Calculated properties

Within r²SCAN shifted to the HSE06 gap, B₈Ge₂H₂K₄O₁₉ (space group C2/c) is found to have a direct optical absorption onset E_onset at 1 μm⁻¹ of 6.56 eV, a theoretical energy difference ΔE (absorption onset minus band gap) of 0.32 eV, a direct optical absorption onset E_onset at 10 μm⁻¹ of 7.73 eV, a direct optical absorption coefficient α at λ = 589 nm of 0.00 per μm and a theoretical maximum power conversion efficiency of a 0.5 μm thick solar cell from direct absorption of 0.0 %. Within DFT (r2SCAN), CaCuSn (space group P6̄m2) is found to have a cell volume per atom of 22.7 Å^3/atom. Within DFT (r2SCAN), CsF₆RhSr (space group Imma) is found to have an average QTAIM atomic volume of Cs of 36.2 Å3, an average QTAIM atomic volume of Sr of 16.9 Å3, an average QTAIM atomic volume of Rh of 12.4 Å3 and an average QTAIM atomic volume of F of 15.5 Å3. DyCoO₃ (dysprosium cobaltite) (space group Pnma) was studied in r²SCAN+U, where its nearest-neighbour bond length d(Co–O) equals 1.91 Å and its nearest-neighbour bond length d(Dy–O) equals 2.22 Å. Within r²SCAN+rVV10, Na6TlCl8 (space group Fm-3m) is found to have an electron density-of-states effective mass of 1.2 m0, a Nc at room temperature of 3.5e+19 cm^-3, an energy distance to the next-lowest conduction band with the same spin orientation of 4.05 eV, a hole eff. mass of 2.8 m0, a valence-band density-of-states effective mass of 3.6 m0 and a hole effective density of states (Nv) at room temperature of 1.7e+20 cm^-3. BaFe₃O₁₂P₃ (space group Imma) was studied in r²SCAN+U, where its net magnetization equals 0.16 Bohr magnetons per atom. TaFeRu2 (space group Fm-3m) was studied in DFT (r2SCAN), where its ε″ (interband, 0.5 eV) equals 30, its ε″ (interband, 0.75 eV) equals 34, its ε″ (interband, 1 eV) equals 28, its ε″ (interband, 1.25 eV) equals 28, its ε″ (interband, 1.5 eV) equals 42 and its ε″ (interband, 2 eV) equals 25. Within r²SCAN+U+rVV10, Cs2MoI6 (space group Fm-3m) is found to have a largest local spin moment inside an integration sphere of 2.51 Bohr magnetons. PrTbYb2S6 (space group P21/m) was studied in r²SCAN+rVV10, where its net magnetization M excluding the 4f moments of praseodymium and terbium equals 0.00 μB per formula unit. RhTaV₂ (space group P4₂/mmc) was studied in DFT (r2SCAN), where its plasma frequency ωp equals 3.47 eV, its rms electron group velocity at EF equals 3.54 ×10⁵ m/s, its product of resistivity and mean free path equals 15.1 ×10⁻¹⁶ Ω m², its minimum plasma frequency equals 3.40 eV, its ωp,max equals 3.61 eV and its ρλ along the most favorable axis equals 13.7 ×10⁻¹⁶ Ω m². Np₂O₂Se (space group P3̄m1) was studied in DFT (r2SCAN), where its magnitude of the Np spin magnetic moment with spin-orbit coupling equals 3.15 Bohr magnetons. AgAu₂Sb (space group Pmc2₁) was studied in DFT (r2SCAN), where its DOS at EF with SOC equals 0.33 per eV per atom. Within hybrid DFT (HSE06), Co3NbO8 (space group P1) is found to have a theoretical band gap Eg of 2.26 eV. Within r²SCAN+rVV10 shifted to the HSE06 gap, Cl₆PdZn₂ (space group C2/c) is found to have a real part of the refractive index for E ∥ b at 589 nm of 1.78, a real part of the refractive index for E ∥ c at 589 nm of 2.00 and a refractive index at 589 nm normal to the bc plane of 2.05. NaYbSiO4 (space group Pnma) was studied in DFT (r2SCAN), where its E_f equals -3.05 eV/atom. Rb2Li3AlO4 (space group Ibam) was studied in DFT (r2SCAN), where its K0 equals 54 GPa. CF₃La₆N₂ (space group C2/m) was studied in DFT (r2SCAN), where its plasma frequency ωp equals 3.40 eV, its rms electron group velocity at EF equals 4.86 ×10⁵ m/s, its product of resistivity and mean free path equals 22.9 ×10⁻¹⁶ Ω m², its minimum plasma frequency equals 2.29 eV, its ωp,max equals 3.96 eV and its ρλ along the most favorable axis equals 18.6 ×10⁻¹⁶ Ω m². Within DFT (r2SCAN), Mn₃RuV₄ (space group Pmmm) is found to have a cell volume per atom of 13.4 Å^3/atom. Ac₂NiNpO₈ (space group P1̄) was studied in r²SCAN+U, where its depth of the opposite-spin VBM below the overall VBM equals 0.10 eV and its onset of opposite-spin states above the bottom of the conduction band equals 0.01 eV. AuRh₂Ti₃ (space group P4/mmm) was studied in DFT (r2SCAN), where its reflectance at 450 nm equals 47 %, its reflectance at 550 nm equals 47 %, its reflectance at 633 nm equals 54 % and its reflectance at 650 nm equals 56 %. B₄Cr₂Nb (space group Immm) was studied in DFT (r2SCAN), where its PDOS(EF) of niobium 4d orbitals per eV per atom of Nb equals 0.43, its PDOS(EF) of chromium 3d orbitals per eV per atom of Cr equals 0.98 and its PDOS(EF) of boron 2p orbitals per eV per atom of B equals 0.077. Within DFT (r2SCAN), Ti₄Zr₃ (space group P6₃/m) is found to have an optical absorption per unit volume of a small spherical particle in water between 400 and 700 nm of 12 μm²/μm³ and an optical absorption per unit volume of a small spherical particle in water between 700 and 1350 nm of 3.7 μm²/μm³. Within DFT (r2SCAN), La3Rh2Zn2Si4 (space group Immm) is found to have an electric field gradient (EFG) Vzz at rhodium nuclei of 13.8 ×10²¹ V/m², an asymmetry parameter η of the Rh EFG tensor of 0.32, an electric field gradient (EFG) Vzz at zinc nuclei of -3.69 ×10²¹ V/m², an asymmetry parameter η of the Zn EFG tensor of 0.09, a Zn quadrupolar coupling magnitude of 10.9 MHz and a highest zero-field quadrupole resonance frequency of the Zn nuclei of 3.26 MHz. AlCScY₂ (space group P4/mmm) was studied in DFT (r2SCAN), where its solar absorptance αs (opaque) equals 53 %, its T_lum (film thickness 10 nm) equals 23 %, its hyperbolic window width equals 0.00 eV and its mean ε2 over 800–2500 nm (interband only, no Drude term) equals 17.